DFT results

According to PBE+D3(BJ), AlB2N2P [Cm] (-1% uniaxial strain along [001]) has a mean transverse strain of -0.028 %.

According to HSE03, an atomically thin sheet of HfPtS2Se2 has an ionization potential of 5.85 eV.

At the SevenNet-l3i5 (machine-learned potential) level, WMoN2 [P-3m1, trigonal] ((0001)-plane biaxial strain: +3.6%) shows an energy relative to the unstrained cell of 36.95 meV/atom and a mean in-plane stress, positive in tension of 13.71 GPa.

According to PBE+U, Na3V3RhO8 [C2/m, monoclinic] has a largest spin moment on one atom of 1.840 μB.